DFT results

SG4 predicts that TaCu2 in #139 has a stiffness matrix element C13 of 165.5 GPa, a stiffness matrix element C33 of 200.6 GPa, a stiffness matrix element C44 of 116.1 GPa, a Poisson's ratio (Voigt–Reuss–Hill average) of 0.362, a longitudinal wave speed cL in a polycrystal of 4.509 km/s and a shear sound speed (polycrystalline) of 2.099 km/s.

r2SCAN meta-GGA gives AuAlS2 in #84 a stiffness matrix element C13 of 8.72 GPa, a stiffness matrix element C33 of 73.70 GPa, a stiffness matrix element C44 of 7.00 GPa, a Poisson's ratio (Voigt–Reuss–Hill average) of 0.236, a longitudinal wave speed cL in a polycrystal of 2.246 km/s and a shear sound speed (polycrystalline) of 1.321 km/s.